{"compound": "ordered In0.25Al0.75N", "space_group": "Amm2, orthorhombic", "method": "DFT-HSE06", "computed band gap [eV]": 3.2}
{"compound": "Ga6SbAs5", "space_group": "Cm", "method": "DFT-PBEsol", "formation energy [eV per atom]": -0.1}
{"compound": "As2CNTi4", "space_group": "P-3m1, trigonal", "method": "mBEEF", "computed band gap [eV]": 0.0}
{"compound": "GeO4Zr", "space_group": "C2221, orthorhombic", "method": "DFT-PBEsol", "computed smallest direct gap [eV]": 4.840}
{"compound": "NbS3TeV", "space_group": "P3m1, trigonal", "method": "rVV10", "density of states within about 0.2 eV of the Fermi level [states/eV per atom]": 0.600, "spin polarisation near the Fermi level [%]": 9.44, "shear modulus (Hill average) [GPa]": 21.76, "Young's modulus (Hill average) [GPa]": 56.92, "elastic constant C11 [GPa]": 146.2, "elastic constant C12 [GPa]": 49.54}
{"compound": "Ni2Te", "space_group": "Cmcm, orthorhombic", "method": "DFT-HSE06", "density of states within about 0.2 eV of the Fermi level [states/eV per atom]": 0.549}
{"compound": "CaO6Sc2Sn", "space_group": "R3, rhombohedral", "method": "DFT-HSE06", "computed band gap [eV]": 5.3}
{"compound": "BaNb2O6Pb", "space_group": "Fm-3m, cubic", "system": "at p = 7.5 GPa", "method": "DFT (LDA)", "volume [Å³ per atom]": 13}
{"compound": "W2CSi", "space_group": "Pmm2", "method": "DFT (LDA)", "density of states within about 0.2 eV of the Fermi level [states/eV per atom]": 0.493, "mean Fermi velocity [10⁵ m/s]": 3.480}
{"compound": "Cl5InK2", "space_group": "C2, monoclinic", "method": "DFT-r2SCAN", "computed smallest direct gap [eV]": 4.302}
{"compound": "Al2BGaN4", "space_group": "I-42m, tetragonal", "system": "at p = 6 GPa", "method": "DFT-PBEsol", "static dielectric constant": 9}
{"compound": "CHfSbTi", "space_group": "P63mc, hexagonal", "method": "DFT-r2SCAN", "resistivity from phonons at 300 K (in the basal plane) [μΩ cm]": 24.52, "resistivity from phonons at 300 K (along c) [μΩ cm]": 40.73, "electron-phonon coupling constant λ": 0.597, "electrons' mean free path at 300 K [nm]": 4.432}